Simulation summary

Cd4SeTe3 in P3m1, +2% biaxial strain in the (0001) plane, other dimensions held by PBE0@PBE => theoretical min. direct gap 1.618 eV
CuPt-ordered GaP0.5As0.5, on the lattice of Al2PAs by r²SCAN0 => theoretical min. direct gap 2.694 eV; vs measured: GaP0.5As0.5 (alloy, F-43m): smallest direct gap = 2.04 eV (polycrystal, 1e+17 carriers per cm³, 300 K, electroreflectance)